{"formula": "chalcopyrite AgGaSe2", "sg": "I-42d", "case": "(110) surface, 4.2 Å film", "xc": "DFT (LDA)", "remark": "doubtful: it includes the strain energy of another functional's geometry", "E_surf [J/m2]": 0.41}
{"formula": "rock-salt lead telluride", "sg": "Fm-3m, #225", "xc": "DFT-PBEsol", "computed energy gap [eV]": 0.65, "experiment": "band gap = 0.32 eV (direct)"}
{"formula": "zinc-blende cadmium sulphide(110) surface", "sg": "F-43m, #216", "case": "12.4 Å film", "xc": "DFT-r2SCAN", "mean nearest-neighbour distance [Å]": 2.503, "vertical distance between the film's topmost and bottommost nuclei [Å]": 10.73, "shortest interatomic distance [Å]": 2.468}
{"formula": "BeAlB(110) surface", "sg": "F-43m, #216", "case": "5.2 Å film", "xc": "DFT-PBEsol", "density of states N(E) averaged over approximately E_F ± 0.2 eV [states/eV per atom]": 0.258}
{"formula": "GeC (germanium carbide)", "sg": "R-3m, #166", "xc": "PBE0", "computed energy gap [eV]": 1.83}
{"formula": "monoclinic cobalt diantimonide", "xc": "DFT (LDA)", "density of states N(E) averaged over approximately E_F ± 0.4 eV [states/eV per atom]": 0.273}
{"formula": "Na₆ZnSe₃S", "sg": "P6₃mc, #186", "xc": "DFT-r2SCAN", "density ρ [g/cm^3]": 3.040, "mean nearest-neighbour distance [Å]": 2.648, "lattice parameter along the a axis [Å]": 9.217, "length of lattice vector c [Å]": 7.013, "average Se nearest-neighbor distance [Å]": 2.480, "average S nearest-neighbor distance [Å]": 2.354}
{"formula": "AgCuCl2", "sg": "P3m1", "case": "(11-20) surface, 7.9 Å film", "xc": "DFT-HSE06", "computed energy gap [eV]": 2.91}
{"formula": "WSeTe", "sg": "P63mc", "case": "sheet, 2 layers", "xc": "DFT-PBE", "remark": "doubtful", "electron affinity (EA) [eV]": 4.40}
{"formula": "1T-titanium diselenide", "case": "2D slab, 4 layers", "xc": "DFT-PBEsol", "density of states N(E) averaged over approximately E_F ± 0.2 eV [states/eV per atom]": 0.308}
{"formula": "TiPtPb", "sg": "F-43m", "xc": "DFT-PBE", "computed energy gap [eV]": 0.81}
{"formula": "layered perovskite LiLaTiO₄(100) surface", "case": "3.8 Å film", "xc": "DFT-r2SCAN", "E_surf [J/m2]": 0.83}
{"formula": "SiO₂ (silica)", "sg": "I-4, #82", "case": "(110) facet, 12.5 Å film", "xc": "PBE+D3", "electron affinity (EA) [eV]": 4.26, "experiment": "SiO2 (phase not stated): electron affinity = 0.9 eV"}
{"formula": "Al₂CS(11-20) surface", "sg": "P3m1, #156", "case": "6.9 Å film", "xc": "DFT (LDA)", "remark": "doubtful: it includes the strain energy of another functional's geometry", "E_surf [J/m2]": 1.30}
{"formula": "3C-silicon carbide", "xc": "GW (G₀W₀@PBE)", "computed energy gap [eV]": 2.09, "experiment": "band gap = 2.2 eV (3C, 298 K)"}
{"formula": "In₂AlAs₃(010) surface", "sg": "Imm2, #44", "case": "12.6 Å film", "xc": "WC", "valence band maximum below the vacuum level [eV]": 4.93}